## HfSiO4 (I41/amd), Ti on Hf's site
DD-RSH-CAM results
remark: this charge state isn't settled
d_min(Ti–O), q = +2: 1.88 Å
off-centre displacement of the Ti atom at charge +2: 0.33 Å
d_min(Ti–O), q = 0: 2.04 Å
off-centre displacement of the Ti atom at charge 0: 0.00 Å
d_min(Ti–O), q = -1: 2.13 Å
off-centre displacement of the Ti atom at charge -1: 0.00 Å